Calculations on the (101) surface of AlCu2BS4 (I-4, No. 82) (top layer S, then B, S and Al, from the bulk band edges) with HSE06 hybrid DFT yield a VBM depth below vacuum of 6.4 eV.